At the scalar-relativistic MP2 level, an isolated neutral I–Tl atom pair (lowest state found, head-on (180° c.m. scattering), c.m. energies) (remark: not checked against measurements) shows a distance of closest approach (at 300 eV) of 1.051 Å, a distance of closest approach (at 1000 eV) of 0.787 Å and a distance of closest approach (at 3000 eV) of 0.577 Å. At the scalar-relativistic Hartree-Fock level, an isolated neutral V–As atom pair (lowest state found, head-on (180° c.m. scattering), c.m. energies) (remark: not checked against measurements) shows a distance of closest approach (at 3000 eV) of 0.3781 Å. At the scalar-relativistic PBE0 level, an isolated neutral Cu–Ge atom pair (lowest state found, head-on (180° c.m. scattering), c.m. energies) (remark: not checked against measurements) shows a distance of closest approach (at 1000 eV) of 0.562 Å and a distance of closest approach (at 3000 eV) of 0.3924 Å. At the scalar-relativistic CCSD(T) level, an isolated neutral Tl–Pb atom pair (lowest state found, head-on (180° c.m. scattering), c.m. energies) (remark: not checked against measurements; lacks spin-orbit coupling, which matters here) shows a distance of closest approach (at 1 eV) of 2.232 Å, a distance of closest approach (at 3 eV) of 2.095 Å, a distance of closest approach (at 10 eV) of 1.863 Å, a distance of closest approach (at 30 eV) of 1.618 Å and a distance of closest approach (at 100 eV) of 1.339 Å. At the scalar-relativistic MP2 level, an isolated pair of neutral V and Cd atoms (lowest electronic state found, head-on collision, by centre-of-mass energy) (remark: not checked against measurements) shows a distance of closest approach (at 1 eV) of 2.175 Å, a distance of closest approach (at 3 eV) of 1.967 Å, a distance of closest approach (at 10 eV) of 1.668 Å, a distance of closest approach (at 30 eV) of 1.380 Å, a distance of closest approach (at 100 eV) of 1.077 Å and a distance of closest approach (at 300 eV) of 0.827 Å. According to scalar-relativistic LDA, an isolated neutral Na–Mo atom pair (lowest state found, head-on (180° c.m. scattering), c.m. energies) (remark: not checked against measurements) has a distance of closest approach (at 1 eV) of 2.036 Å, a distance of closest approach (at 3 eV) of 1.831 Å, a distance of closest approach (at 10 eV) of 1.529 Å, a distance of closest approach (at 30 eV) of 1.250 Å, a distance of closest approach (at 100 eV) of 0.949 Å and a distance of closest approach (at 300 eV) of 0.697 Å. According to scalar-relativistic CCSD(T), an isolated neutral Co–Os atom pair (lowest state found, head-on (180° c.m. scattering), c.m. energies) (remark: not checked against measurements; lacks spin-orbit coupling, which matters here) has a distance of closest approach (at 10 eV) of 1.479 Å, a distance of closest approach (at 30 eV) of 1.283 Å and a distance of closest approach (at 100 eV) of 1.060 Å. According to scalar-relativistic PBE0, an isolated neutral Mg–W atom pair (lowest state found, head-on (180° c.m. scattering), c.m. energies) (remark: not checked against measurements) has a distance of closest approach (at 300 eV) of 0.764 Å, a distance of closest approach (at 1000 eV) of 0.540 Å and a distance of closest approach (at 3000 eV) of 0.3732 Å.